Simulation summary

- InGaSSe (No. 31), (110) surface plane, 11.8-Å-thick slab: PBEsol+D3 (remark: doubtful: it includes the strain energy of another functional's geometry) surface energy per unit area 0.49 J/m2